Calculated properties

r²SCAN+rVV10 run on α-quartz SiO2(0001) with 9.7 geminal silanols per nm², etch step (*O)2Si(OH)2 + SF4(g) → (*O)2SiF(OH) + SF3(OH)(g) (SF4 replacing OH), 1.44 nm² cell finished: length of the new Si-F bond in the product = 1.58 Å
r²SCAN+rVV10 run on Si(110), with one H on each top Si atom, etch step (*Si)(*SiH)2SiBr + HF(g) → (*Si)(*SiH)SiBrF + *SiH2 (HF breaking the Si-Si chain bond), 1.25 nm² cell finished: length of the new Si-F bond in the product = 1.63 Å, length of the new Si-H bond in the product = 1.52 Å